Task: estimate the LAK on r2SCAN geometries result for an O atom (bonded to 3 In; 3.61 Å from the defect) at interstitial H (charge -1; as a hydroxyl; nearest metals Zn at 2.4 Å, In at 2.7 Å, Zn at 2.8 Å, In at 2.9 Å and In at 2.9 Å) in low-density amorphous InGaZnO4 (5.24 g/cm³) (remark: such values missed their lab check; a learned potential made the glass; it may ionize in a larger cell; metals trap two of the electrons, and in HSE06 such forms are almost never as stable as charge +1).
Answer: ¹⁷O QCC (C_Q) 5.69 MHz

Q: What does HSE06 on r2SCAN geometries give for an O atom (bonded to 2 In and 1 Ga; 3.11 Å from the defect) at interstitial H (charge +1; as a hydroxyl; nearest metals Ga at 2.3 Å, Zn at 2.7 Å, In at 2.7 Å, Ga at 2.9 Å and In at 2.9 Å) in amorphous indium gallium zinc oxide with an atomic ratio of In:Ga:Zn = 1:3:2 (remark: such values missed their lab check; a learned potential made the glass)?
A: The ¹⁷O QCC (C_Q) is 6.00 MHz.

Q: What does r²SCAN give for an O atom (bonded to 3 In; 3.28 Å from the defect) at an O vacancy (charge 0; the missing O was bonded to 2 In, 1 Ga and 1 Zn; nearest metals In at 1.6 Å, In at 2.0 Å, Zn at 2.5 Å, Ga at 2.8 Å and Zn at 3.6 Å) in amorphous indium gallium zinc oxide with an atomic ratio of In:Ga:Zn = 5:1:3 (remark: such values missed their lab check; a learned potential made the glass)?
A: The ¹⁷O QCC (C_Q) is 4.65 MHz and the EFG asymmetry parameter η is 0.11.

Task: estimate the r²SCAN result for an O atom (bonded to 2 In and 1 Ga at 1.85 to 2.10 Å) in amorphous indium gallium zinc oxide with an atomic ratio of In:Ga:Zn = 2:3:1 (no defects, quench #1) (remark: such values missed their lab check; a learned potential made the glass).
Answer: ¹⁷O QCC (C_Q) 6.13 MHz and EFG asymmetry parameter η 0.34

Q: What does r²SCAN give for an O atom (bonded to 2 In and 1 Zn at 1.99 to 2.11 Å) in a-In-Zn-O (cation ratio In:Zn = 2:1) (no defects, quench #2) (remark: such values missed their lab check; a learned potential made the glass)?
A: The ¹⁷O QCC (C_Q) is 5.31 MHz and the EFG asymmetry parameter η is 0.58.

Task: estimate the LAK on r2SCAN geometries result for an O atom (bonded to 3 Ga; 3.78 Å from the defect) at an O vacancy holding one H (charge -1; as H on metal; the missing O was bonded to 3 Ga; nearest metals Ga at 1.3 Å, Ga at 1.6 Å, Ga at 2.6 Å, Ga at 3.5 Å and Ga at 3.5 Å) in amorphous Ga2O3 (remark: such values missed their lab check; a learned potential made the glass; metals trap two of the electrons, and in HSE06 such forms are almost never as stable as charge +1).
Answer: ¹⁷O QCC (C_Q) 4.62 MHz

Q: What does r²SCAN give for an O atom (bonded to 2 In and 1 Zn; to 2 In and 2 Zn without the defect; 3.56 Å from the defect) at an O vacancy holding two H (charge +2; as one H on metal and a hydroxyl; the missing O was bonded to 3 In and 1 Zn; nearest metals In at 2.0 Å, Zn at 2.1 Å, In at 2.3 Å, In at 2.7 Å and Ga at 3.1 Å) in amorphous indium gallium zinc oxide with an atomic ratio of In:Ga:Zn = 4:2:3 (remark: such values missed their lab check; a learned potential made the glass)?
A: The ¹⁷O QCC (C_Q) is 5.85 MHz and the EFG asymmetry parameter η is 0.34.

Q: What does LAK on r2SCAN geometries give for an O atom (bonded to 1 In, 1 Ga and 2 Zn; 2.68 Å from the defect) at an O vacancy holding one H (charge -1; as H on metal; the missing O was bonded to 1 In and 2 Zn; nearest metals Zn at 1.6 Å, Zn at 1.9 Å, In at 2.0 Å, Zn at 3.0 Å and Zn at 3.1 Å) in amorphous indium gallium zinc oxide with an atomic ratio of In:Ga:Zn = 1:1:2 (remark: such values missed their lab check; a learned potential made the glass; it may ionize in a larger cell; metals trap two of the electrons, and in HSE06 such forms are almost never as stable as charge +1)?
A: The ¹⁷O QCC (C_Q) is 2.26 MHz.